1. MgY3C (Pm-3m): vdW-DF-cx volume 24.2 Å³/atom